Ba2InNbO6 (barium indium niobium oxide) [P4/mmm] (+2% (001) biaxial strain) was studied in DFT (PBEsol), where its E(ε) − E(0) equals 10.98 meV/atom and its mean in-plane stress σ∥ (positive = tensile) equals 5.959 GPa.
Co2Ni intermetallic [I4/mcm] was studied in EAM (force field), where its V/N equals 11.7 Å3/atom.
Within DFT (LDA), Cu [I4/mmm] is found to have an electronic density of states near the Fermi level (within about 0.2 eV) of 0.307 states/eV per atom and a ⟨vF⟩ of 10.86 10⁵ m/s.
Within optB88-vdW, PbMgSSe [P3m1] (P = 2 GPa) is found to have a calculated minimum direct energy gap of 1.094 eV.
Within DFT (PBEsol), Ag2CuAl2 intermetallic [I4/mmm] is found to have a V/N of 14.8 Å3/atom.
Sn3GeSi2N8 [Pm] (uniaxial [010] strain of -0.75%) was studied in DFT (PBE) (remark: doubtful), where its harmonic mean of the directional hole effective masses equals 1.537 m₀.
Within DFT (PBE), ZrNiSi4 (zirconium nickel silicide) [R-3m] is found to have a formation energy per atom of -0.39 eV per atom.
Within DFT (LDA), TiReSi (titanium rhenium silicide) [P-62m] (uniaxial [0001] strain of +3%) is found to have an electronic density of states near the Fermi level (within about 0.2 eV) of 0.274 states/eV per atom.
Within RPBE, β-NiMn is found to have an electronic density of states near the Fermi level (within about 0.2 eV) of 0.745 states/eV per atom, a ⟨vF⟩ of 3.296 10⁵ m/s, a spin polarization near EF of -61.14 % and a maximum site-projected spin moment of 3.552 Bohr magnetons.
ScInN2 (scandium indium nitride) [C2/m] (+1% (001) biaxial strain) was studied in DFT (PBEsol), where its V/N equals 12.1 Å3/atom.
Mn3PtNi8 intermetallic [P4/mmm] (+2.4% (001) biaxial strain) was studied in PET-OMat-S (machine-learned potential), where its V/N equals 11.9 Å3/atom.
Within DFT (PBEsol), Co3Sn3Si [Cm] is found to have a V/N of 16.3 Å3/atom.